[DFT-r2SCAN] KYbC2O6 [C2/c]: other spins edge below the valence band top = 0.18 eV, other spins edge above the conduction band bottom = 4.51 eV